First-principles data

Calculations on gaseous MoO(OMe) (name: methoxooxomolybdenum) with ωB97M-V//ωB97X-D3(BJ) yield a change in cation energy upon geometry optimization from the neutral structure of -0.15 eV and a change in anion energy upon geometry optimization from the neutral structure of -0.05 eV.
With ωB97M-V//ωB97X-D3(BJ), we obtain for gaseous Mn(MeCp) (name: (methylcyclopentadienyl)manganese) a change in cation energy upon geometry optimization from the neutral structure of -0.21 eV and a change in anion energy upon geometry optimization from the neutral structure of -0.12 eV.
Calculations on gaseous Ir(EtCp)(CO) (name: carbonyl(ethylcyclopentadienyl)iridium) with ωB97M-V//ωB97X-D3(BJ) (remark: a ground state's spin is unsure) yield a change in cation energy upon geometry optimization from the neutral structure of -0.37 eV and a change in anion energy upon geometry optimization from the neutral structure of -0.25 eV.
Calculations on gaseous WF2Cl (name: chlorodifluorotungsten) with ωB97M-V//ωB97X-D3(BJ) (remark: a ground state's spin is unsure) yield a change in cation energy upon geometry optimization from the neutral structure of -0.53 eV.
With ωB97M-V//ωB97X-D3(BJ), we obtain for gaseous BF2I (name: difluoroiodoborane) a change in cation energy upon geometry optimization from the neutral structure of -0.22 eV.
Calculations on gaseous AlH(NCO) (name: hydrido(isocyanato)aluminium) with ωB97M-V//ωB97X-D3(BJ) yield a change in cation energy upon geometry optimization from the neutral structure of -0.95 eV and a change in anion energy upon geometry optimization from the neutral structure of -0.41 eV.
With ωB97M-V//ωB97X-D3(BJ), we obtain for gaseous FeBr2 (name: iron dibromide) a change in cation energy upon geometry optimization from the neutral structure of -0.17 eV and a change in anion energy upon geometry optimization from the neutral structure of -0.02 eV.
With ωB97M-V//ωB97X-D3(BJ), we obtain for gaseous HfClBr (name: bromochlorohafnium) (remark: spin-contaminated) a change in cation energy upon geometry optimization from the neutral structure of -0.59 eV and a change in anion energy upon geometry optimization from the neutral structure of -0.08 eV.
Calculations on gaseous TiS (name: titanium monosulfide) with ωB97M-V//ωB97X-D3(BJ) yield a change in cation energy upon geometry optimization from the neutral structure of -0.03 eV.
With ωB97M-V//ωB97X-D3(BJ), we obtain for gaseous RhOF2 (name: difluorooxorhodium) (remark: a ground state's spin is unsure) a change in cation energy upon geometry optimization from the neutral structure of -0.26 eV.
Calculations on gaseous ZrEtCl2 (name: dichloro(ethyl)zirconium) with ωB97M-V//ωB97X-D3(BJ) yield a change in cation energy upon geometry optimization from the neutral structure of -0.14 eV.
With ωB97M-V//ωB97X-D3(BJ), we obtain for gaseous NbOBr3 (name: tribromooxoniobium) a change in cation energy upon geometry optimization from the neutral structure of -0.40 eV and a change in anion energy upon geometry optimization from the neutral structure of -0.51 eV.
With ωB97M-V//ωB97X-D3(BJ), we obtain for gaseous ZnHCl (name: chlorohydridozinc) a change in cation energy upon geometry optimization from the neutral structure of -0.20 eV.
Calculations on gaseous Mo(NtBu)2(OH) (name: bis(tert-butylimido)(hydroxo)molybdenum) with ωB97M-V//ωB97X-D3(BJ) yield a change in cation energy upon geometry optimization from the neutral structure of -0.48 eV and a change in anion energy upon geometry optimization from the neutral structure of -0.15 eV.
Calculations on gaseous IrCp2 (name: bis(cyclopentadienyl)iridium) with ωB97M-V//ωB97X-D3(BJ) yield a change in cation energy upon geometry optimization from the neutral structure of -0.63 eV.
Calculations on gaseous CFBr (name: bromofluoromethylene) with ωB97M-V//ωB97X-D3(BJ) yield a change in cation energy upon geometry optimization from the neutral structure of -0.75 eV and a change in anion energy upon geometry optimization from the neutral structure of -0.45 eV.
With ωB97M-V//ωB97X-D3(BJ), we obtain for gaseous RuCpEt(CO) (name: carbonyl(cyclopentadienyl)(ethyl)ruthenium) a change in cation energy upon geometry optimization from the neutral structure of -0.55 eV.
Calculations on gaseous GaMe2(acac) (name: (acetylacetonato)dimethylgallium) with ωB97M-V//ωB97X-D3(BJ) yield a change in cation energy upon geometry optimization from the neutral structure of -0.34 eV.
Calculations on gaseous MoOCl(OEt) (name: chloro(ethoxo)oxomolybdenum) with ωB97M-V//ωB97X-D3(BJ) yield a change in cation energy upon geometry optimization from the neutral structure of -0.44 eV and a change in anion energy upon geometry optimization from the neutral structure of -0.14 eV.
With ωB97M-V//ωB97X-D3(BJ), we obtain for gaseous Ru(CO)4(NH3) (name: amminetetracarbonylruthenium) a change in cation energy upon geometry optimization from the neutral structure of -1.09 eV and an energy change of the anion on relaxation from the neutral geometry (anion consists of weakly bound fragments) of -0.62 eV.
Calculations on gaseous SiCl3(NH2) (name: aminotrichlorosilane) with ωB97M-V//ωB97X-D3(BJ) yield a change in cation energy upon geometry optimization from the neutral structure of -0.66 eV.
Calculations on gaseous InMe(NiPr2) (name: (diisopropylamido)(methyl)indium) with ωB97M-V//ωB97X-D3(BJ) yield a change in cation energy upon geometry optimization from the neutral structure of -1.31 eV and a change in anion energy upon geometry optimization from the neutral structure of -0.53 eV.
With ωB97M-V//ωB97X-D3(BJ), we obtain for gaseous TaF2 (name: tantalum difluoride) (remark: a ground state's spin is unsure) a change in cation energy upon geometry optimization from the neutral structure of -0.54 eV and a change in anion energy upon geometry optimization from the neutral structure of -0.01 eV.
Calculations on gaseous ScCl3 (name: scandium trichloride) with ωB97M-V//ωB97X-D3(BJ) yield a change in cation energy upon geometry optimization from the neutral structure of -0.74 eV and a change in anion energy upon geometry optimization from the neutral structure of -0.28 eV.
Calculations on gaseous RhCl2(NH2) (name: amidodichlororhodium) with ωB97M-V//ωB97X-D3(BJ) (remark: a ground state's spin is unsure) yield a change in cation energy upon geometry optimization from the neutral structure of -0.11 eV and a change in anion energy upon geometry optimization from the neutral structure of -1.06 eV.
With ωB97M-V//ωB97X-D3(BJ), we obtain for gaseous AlO2 (name: aluminium dioxide) (remark: a ground state's spin is unsure; spin-contaminated) a positive-ion energy change on relaxing from the neutral's geometry (ion undergoes rearrangement) of -0.21 eV.
Calculations on gaseous InCpMe2 (name: (cyclopentadienyl)dimethylindium) with ωB97M-V//ωB97X-D3(BJ) yield a change in cation energy upon geometry optimization from the neutral structure of -0.56 eV.
With ωB97M-V//ωB97X-D3(BJ), we obtain for gaseous Ag(N2) (name: (dinitrogen)silver) a change in cation energy upon geometry optimization from the neutral structure of -0.48 eV and a change in anion energy upon geometry optimization from the neutral structure of -0.06 eV.
Calculations on gaseous SeH(NH2) (name: amidohydridoselenium) with ωB97M-V//ωB97X-D3(BJ) yield a change in cation energy upon geometry optimization from the neutral structure of -0.90 eV.
Calculations on gaseous Ge2H6 (name: digermane) with ωB97M-V//ωB97X-D3(BJ) yield a change in cation energy upon geometry optimization from the neutral structure of -0.99 eV.
With ωB97M-V//ωB97X-D3(BJ), we obtain for gaseous SnF2Cl (name: chlorodifluorotin) a change in cation energy upon geometry optimization from the neutral structure of -1.04 eV and a change in anion energy upon geometry optimization from the neutral structure of -0.69 eV.
Calculations on gaseous Si(OH)2(OMe)2 (name: dihydroxydimethoxysilane) with ωB97M-V//ωB97X-D3(BJ) yield a change in cation energy upon geometry optimization from the neutral structure of -0.80 eV.